- Au1 Cu8 (I4/mmm): SevenNet-l3i5 (machine-learned potential) volume 12.6 Å³/atom
- C3 Ge5 Pb1 Si7 (R3m), at 12 GPa: GGA-PBEsol volume 16.1 Å³/atom
- La1 Mg1 P1 S1 (R-3m): GGA-PBEsol crystal density 3.954 g/cm3, average nearest-neighbour interatomic distance 2.669 Å, a-axis length 4.478 Å, lattice parameter c 32.83 Å, mean bond length between the Mg site and its 4 nearest neighbours 2.660 Å
- Al3 Co1 Si2 Y3 (P-62m): rVV10 K0 95 GPa
- Ba1 Fe2 O6 Sr1 (P4/mmm): vdW-DF magnetic moment 0.72 μB per atom
- Ag3 Al2 Ta1 (P63/mmc): PET-OMAD-S (machine-learned potential) lowest zone-center optical phonon frequency (negative if imaginary) 36.47 cm^-1
- Mo4 Ta3 (I4/mmm): r2SCAN meta-GGA DOS within ~0.2 eV of EF 0.533 states/eV per atom
- Co2 Ni3 Pt2 (C2/m), +1.6% uniaxial strain along [010]: r2SCAN meta-GGA magnetic moment 1.00 μB per atom